DFT results

The reaction O-H* + HfCl4 → O-HfCl3* + HCl at a full inhibitor layer of benzoic acid (bound by PhCOOH + OH* → C7H5O2* + H2O; 5.0 per nm²) on a-HfO2 slab with 6.7 surface OH per nm² (cell footprint 1.19 nm², gas pressure set to 10 Pa) was studied in transition-state theory on ωB97M-V//r2SCAN+rVV10 (remark: not checked against measurements; from a constrained structure, not a true saddle; one patch of a glass that a learned potential made; with estimated vibrations), where its base-10 logarithm of the unimolecular rate constant from the adsorbed state in s⁻¹ at 250 °C equals -23.3.